{"compound": "Zn4AuPt3Ba2", "space_group": "P-4m2", "method": "DFT-r2SCAN", "width of the hyperbolic region [eV]": 0.00, "absorptive part ε_2 of the interband dielectric function averaged from 800 to 2500 nm": 38}
{"compound": "SnAl4Zn3Ca2", "space_group": "P-4m2", "method": "DFT-r2SCAN", "ρλ along the worst axis [×10⁻¹⁶ Ω m²]": 95.1}